First-principles data

When monoclinic Li4CrO5 (C2/c) is calculated with r2SCAN shifted to the HSE06 gap, the refractive index at long wavelengths is 2.21, the electronic permittivity is 4.91, the refractive index at 589 nm is 2.46, the birefringence at long wavelengths is 0.296, the birefringence at 589 nm is 0.411 and the onset of direct absorption at 1 per μm is 2.67 eV.
When monoclinic SrSnS2 (P21/c) is calculated with r2SCAN+rVV10, the electrons per atom (filled shells, Sn 5s) is 1.7, the band centre from the valence band top (filled shells, Sn 5s) is -5.62 eV, the electrons per atom (filled shells, Sn 5p) is 1.9, the electrons per atom (filled shells, S 3p) is 5.0 and the band centre from the valence band top (filled shells, S 3p) is -2.73 eV.
When trigonal CaMgCu2Ga2 (P-3m1) is calculated with DFT-r2SCAN, the shear modulus is 42.5 GPa, the Young's modulus is 105 GPa, the Poisson ratio is 0.24, the density is 5.04 g/cm³, the hydrostatic bulk modulus is 65.4 GPa and the universal anisotropy index is 0.67.
We ran r2SCAN+U on tetragonal Cs2RbNpF8 (I-4m2) and found that its other spins edge below the valence band top is 1.04 eV and its other spins edge above the conduction band bottom is 1.31 eV.